DFT results

Cs4CdZnPb2 in C2/m / rev-vdW-DF2 / calculated largest gap near EF 0.217 eV / calculated occupied-unoccupied gap 0.217 eV
trigonal ZnCd3Mg2S6 in P3m1, In at the Cd position (site 1 of 3), 1 in 12 / r2SCAN (remark: doubtful: the moment doesn't fit the electron count, so bands are partly filled on this k-mesh) / calculated largest gap near EF 1.698 eV / calculated occupied-unoccupied gap 0.000 eV